zinc-blende silicon carbide, Sn on the Si site (Sn_{Si})
functional: r2SCAN meta-GGA
Bader charge on Sn for defect charge state q = 0: 1.60 e

Sc/Ta co-substituted Pca2₁ HfO₂ (Sc on 6.25% of cation sites, Ta on 6.25% of cation sites), stress-free, single Hf₂₈Sc₂Ta₂O₆₄ special quasirandom structure, collective polarization reversal through the nonpolar tetragonal intermediate
functional: DFT-LDA
remark: not checked against measurements
polarisation switching barrier: 79.2 meV per formula unit
energy of the polarization-reversed state with respect to the starting state, for a fixed dopant arrangement: -1.1 meV per formula unit
c-axis spontaneous polarization, half the polarization change on switching: 57.3 μC/cm2

interstitial O in amorphous In-Ga-Zn oxide (In:Ga:Zn = 1:4:1), at a site where it rests at charge 0 as a peroxide ion, with O bonded to Ga at 1.91 Å, Zn at 1.94 Å, and O bonded to Ga at 1.86 Å, In at 2.26 Å, Fermi level at the conduction band minimum, against ½O2
functional: r2SCAN meta-GGA
remark: a learned potential made the glass; not checked against measurements, and a related check on crystals missed; a single hole may be bound too weakly; one site in one model
formation energy of the defect in the -1 charge state: 0.13 eV

BaOs2P2 (I4/mmm), r2SCAN structure
functional: PBEsol + Boltzmann transport with a constant relaxation time
remark: the same calculation in r2SCAN missed its lab check on Hall coefficients for a constant mean free path; so anisotropic that a polycrystal's value can lie far from the mean
ordinary low-field Hall coefficient RH for B ∥ a at 295 K (negative for electrons): 3.14 ×10⁻¹⁰ m³/C
ordinary weak-field Hall coefficient at 295 K with the field along the c axis (negative for electron-like carriers): -5.53 ×10⁻¹⁰ m³/C
directionally averaged low-field Hall coefficient R0 at T = 295 K: 0.252 ×10⁻¹⁰ m³/C

reaction CO2* → CO* + O* on Al/Ni-terminated NiAl(110) precovered with 8.5 CO per nm², lateral cell area: 0.94 nm²
functional: rev-vdW-DF2
remark: this method missed its lab check on clean surfaces' barriers; the surface itself rearranges; it binds differently on the clean surface
change in transition-state energy from the clean surface, with both energies relative to the gas: 0.80 eV

(Gd, Si)-codoped Hf₀.₅Zr₀.₅O₂ in the antipolar Pbca structure (12.5% and 6.25% cation substitution, respectively, with compensating vacancies at 3.12% of O sites), zero pressure, one Hf₁₃Zr₁₃Gd₄Si₂O₆₂ SQS
functional: DFT-LDA
remark: not checked against measurements; a more distorted form of the stress-free polar phase is lower
energy relative to the polar o-phase (Pca2_1): 4.8 meV per formula unit

gas-phase reaction TaF5(OH2) → TaF5 + H2O
functional: PBE0-D3(BJ)
remark: not checked against measurements
bond-breaking enthalpy at 298 K: 80.8 kJ mol⁻¹
ΔS of reaction at T = 298 K and p = 1 bar: 129 J/(mol K)

amorphous In-Ga-Zn-O (In:Ga:Zn = 3:1:2), In atom (bonded to 5 O at 2.05 to 2.34 Å), undefected host, quenched structure no. 6
functional: r2SCAN with semicore states
remark: such values missed their lab check, which had only other elements; a learned potential made the glass
QCC C_Q for In-115: -232 MHz

reaction [La(H₂O)₉]³⁺ + F⁻ ⇌ [LaF(H₂O)₈]²⁺ + H₂O in aqueous solution
functional: ωB97M-V/SMD//B3LYP-D4 with no outer waters
remark: this method missed its lab check; the method's mean absolute error on like measurements is 8.1 log units
binding constant expressed as log10 K at 25 °C: 14.3
standard Gibbs free energy of reaction at 25 °C: -81.6 kJ mol⁻¹

amorphous In-Ga-Zn-O (In:Ga:Zn = 1:2:1), O vacancy (charge +1; the missing O was bonded to 1 In and 2 Ga; nearest metals Ga at 1.8 Å, Ga at 2.3 Å, In at 3.3 Å, In at 3.3 Å and Ga at 3.5 Å)
functional: LAK on r2SCAN geometries
remark: not checked against measurements; a learned potential made the glass; this form is never the stable one in HSE06
overall ESR hyperfine broadening from In, Ga and H nuclei (standard deviation σ): 147.7 mT
RMS field spread σB of the whole In, Ga and H EPR hyperfine pattern about its center of gravity (largest single-nucleus contribution excluded): 5.8 mT
fractional spin participation ratio in a supercell of approximately 170 atoms: 0.020

gas-phase reaction Ti(NMe2)3(OSiH3) → Ti(NMe2)2(OSiH3) + NMe2
functional: PBE0-D3(BJ)
length of the Ti-N bond to the dissociating ligand before dissociation: 1.884 Å
total Wiberg-Mayer bond order to the leaving ligand: 1.01
relaxed force constant (1/compliance constant) of the scissile bond: 323 N/m
atoms-in-molecules (AIM) charge on the leaving ligand in the reactant: -0.49 e
De (frozen fragment geometries): 355 kJ mol⁻¹

a-In-Ga-O (In:Ga = 1:2) containing an F_i defect, -1 charge state, F as fluoride coordinated to one Ga (1.99 Å) and two In (2.17, 2.26 Å)
functional: r2SCAN meta-GGA
remark: a learned potential made the glass
highest harmonic wavenumber of the defect with the host atoms frozen: 449 cm^-1
Bader charge of that F: -0.80 e